When Al4P3As in P-4m2 (-1% biaxial strain in the (001) plane) is calculated with MACE-MPA-0 (machine-learned potential), the strain energy is 1.524 meV per atom and the mean in-plane normal stress in the tension-positive convention is -1.149 GPa.

When 2H-CuAlO2 in P63/mmc (+1.6% biaxial strain in the (10-10) plane) is calculated with DFT (PBEsol), the strain energy is 6.733 meV per atom and the mean in-plane normal stress in the tension-positive convention is 7.252 GPa.